{"compound": "alpha-alumina", "space_group": "R-3c", "system": "Ba-on-Al substitution, charge -1, Ba relaxed off the site", "method": "r2SCAN meta-GGA", "d(Ba–O) for the 3 closest O neighboring Ba or its starting site [angstrom]": 2.23, "Ba–O stretching force constant for the 3 nearest O atoms among the neighbors of Ba and of its initial site [eV/Å²]": 14.1, "Ba–O distance (4th to 6th nearest O among the neighbors of Ba and of its initial site) [angstrom]": 2.58, "Ba–O stretching force constant for the 4th to 6th nearest O among the neighbors of Ba and of its initial site [eV/Å²]": 3.3}
{"compound": "magnesium oxide", "space_group": "Fm-3m", "system": "Ba-on-Mg substitution, neutral", "method": "r2SCAN meta-GGA", "separation between the barium atom and each of its 6 nearest oxygen atoms [angstrom]": 2.37, "Ba–O bond-stretching stiffness for each of the 6 O atoms closest to Ba [eV/Å²]": 8.3}